Computed values

Formula & Space group & System & Method & Largest phase-matched effective d at 2090 nm [pm/V] & Phase-matched d²/n³ at 2090 nm [pm²/V²] & Powder's d at 2090 nm [pm/V] & Largest d for like polarisations at 2090 nm [pm/V] \\
\hline
orthorhombic lithium thiogallate (LiGaS2) & Pna21 & wavelength: 2090 & at 2090 nm, r2SCAN carried to HSE06's gap by Miller's rule & 3.81 & 1.608 & 3.93 & 7.71 \\